First-principles data

Crystal & Space group & Method & Result \\
\hline
SrZnOS & P63mc & r2SCAN & formation energy from the elements -2.06 eV/atom \\
GdPd$_6$In & No. 225 & r2SCAN & max. atomic moment 7.00 μ_B; saturation magnetization 0.62 T; magnitude of the spin polarization at the Fermi level 3 %; ferromagnetic stabilization energy relative to the lowest competing magnetic order 4 meV per magnetic atom \\
TaBS & No. 164 & r2SCAN+rVV10 & minimum plasma frequency over all directions 0.64 eV; intraband plasma frequency maximised over crystal directions 3.62 eV; root-mean-square band velocity at E$_F$ 5.41 10⁵ m/s; resistivity × mean free path (ρλ) 35.6 10⁻¹⁶ Ω m²; resistivity times electron mean free path along the axis where the product is smallest 24.1 10⁻¹⁶ Ω m²; ρλ along the worst axis 915.6 10⁻¹⁶ Ω m² \\
K6O(O2)2 & C2/m & PBE & ρ$_{calc}$ 2.29 g/cm3; energy above the convex hull of competing phases 7 meV per atom; cohesive energy of the solid 2.93 eV/atom \\